Calculated properties

r²SCAN molecular dynamics run on Cu(110) without adsorbates, recoil ejection of Cu from the surface, kick along the outward normal to the Cu atom, which has 11 Cu-Cu bonds to the surface and lies 1.14 Å below the highest atom, 0.72 nm² cell at 0 K, one trajectory after a recoil of 5.978 eV finished: surface-normal KE of Cu (t = 13.75 fs) = 5.42 eV, surface-normal KE of Cu (t = 25.12 fs) = 4.86 eV, surface-normal KE of Cu (t = 39.34 fs) = 4.67 eV, surface-normal KE of Cu (t = 51.33 fs) = 4.56 eV, surface-normal KE of Cu (t = 66.21 fs) = 3.96 eV, surface-normal KE of Cu (t = 82.55 fs) = 3.09 eV